DFT results

Crystal; System; Functional; Remark; Segregation energy from its most stable site in bulk Ru (negative if bound) (most stable site) [eV]
H at the (20-21)[1-210] symmetric tilt grain boundary in hcp Ru; 1.39 solute atoms per nm²; PBEsol; the same calculation in r2SCAN missed its lab check; -0.27